DFT results

Within HSE06+D3(BJ), SSe3 in P1, No. 1 (remark: doubtful: it includes the strain energy of another functional's geometry) is found to have an alloy formation energy referenced to the C2221 phases of selenium and sulfur of 19.97 meV atom⁻¹.
S5Se3 in P1, No. 1 was studied in rev-vdW-DF2, where its alloy formation energy referenced to the C2221 phases of selenium and sulfur equals 24.96 meV atom⁻¹.